When GaInNa$_2$Se$_4$ (space group I$\bar{4}$) (external pressure of 1.5 GPa) is calculated with PBEsol (remark: doubtful: it relaxed to a cell whose proportions differ from the given one's by over 8%), the volume per atom is 26.1 Å3/atom.
We ran PET-OMat-S+D3(BJ) (machine-learned potential) on GaInSb$_2$ (space group Cm) and found that its volume per atom is 31.8 Å3/atom.
We ran PBEsol on Ba4H4At3I (space group I4mm) and found that its volume per atom is 28.5 Å3/atom.
We ran rVV10 on Nb$_4$N$_2$SnS (space group P$\bar{6}$m2) and found that its volume per atom is 15.2 Å3/atom.